First-principles data

Q: What does r2SCAN give for v$_{Ge}^{0}$ in rhombohedral Y$_{8}$PtGe$_{3}$Te$_{4}$ in R$\bar{3}$m (supercell of 32 atoms)?
A: The density of states within about 0.4 eV of the Fermi energy is 0.491 states/eV per atom.

Q: What does HSE06 give for a neutral Pd-on-As antisite in La2PdZnAs2O2 in P-4m2 (32-atom cell)?
A: The density of states within about 0.4 eV of the Fermi energy is 0.277 states/eV per atom.

Q: What does rev-vdW-DF2 give for v$_{Fe}^{0}$ in tetragonal ZrFeNiSi$_{2}$ in I$\bar{4}$m2 (supercell of 25 atoms)?
A: The density of states within about 0.4 eV of the Fermi energy is 0.576 states/eV per atom.

Q: What does PBEsol give for orthorhombic Ni$_{3}$Sn in Pmmn?
A: The density of states within about 0.4 eV of the Fermi energy is 0.872 states/eV per atom.

Q: What does BEEF-vdW give for tetragonal V$_{4}$N$_{3}$ in I4/mmm?
A: The density of states within about 0.4 eV of the Fermi energy is 0.664 states/eV per atom.

Q: What does r2SCAN give for v$_{Ti}^{0}$ (next to 2 Ge, 3 Si and 10 Ti) in orthorhombic ordered Ti$_{5}$Ge$_{1.5}$Si$_{1.5}$ in Amm2 (supercell of 32 atoms)?
A: The density of states within about 0.4 eV of the Fermi energy is 0.656 states/eV per atom.

Task: estimate the PBEsol result for Hf$_{Zr}$ in hexagonal Zr$_{2}$MoB$_{6}$ in P6/mmm (1 in every 12 substituted).
Answer: density of states within about 0.4 eV of the Fermi energy 0.368 states/eV per atom

Task: estimate the r2SCAN result for Hf substituting for Zr in ZrPd3Ge2 in Pmc21 (1 in 4).
Answer: density of states within about 0.4 eV of the Fermi energy 0.513 states/eV per atom